According to GGA-PBEsol, hexagonal SnCo2Au in P-6m2 has a near-Fermi-level density of states (DOS, window half-width ≈ 0.4 eV) of 1.124 states/eV per atom, a DOS spin polarization near E_F of -57.86 % and a max. atomic spin moment m_s of 1.214 μ_B. At the r²SCAN level, a tin-for-indium substitution (SnIn) (next to 1 As and 3 P) in trigonal In3NPAs in P3m1 (16.7% Sn) shows a unit-cell parameter a of 4.029 Å, a length of lattice vector c of 19.92 Å, a doped-site bond distance d_avg, averaged over the 4 nearest neighbours of 2.605 Å and a relative variation of the volume per atom of 1.681 %.